Calculated properties

Ga1 La1 Pd1 Pt1 (space group P-6m2, hexagonal) by r2SCAN -> absolute value of the nuclear quadrupole coupling constant of gallium 39.8 MHz, maximum gallium nuclear quadrupole resonance (NQR) frequency 19.9 MHz
Cs2NaLuAs2 (space group Ibam) by r2SCAN+rVV10 -> absolute value of the nuclear quadrupole coupling constant of sodium 2.28 MHz, maximum sodium nuclear quadrupole resonance (NQR) frequency 1.30 MHz, Vzz(Lu) -13.4 ×10²¹ V/m², Lu quadrupolar asymmetry parameter ηQ 0.52, absolute value of the nuclear quadrupole coupling constant of lutetium 1134 MHz, maximum lutetium nuclear quadrupole resonance (NQR) frequency 236 MHz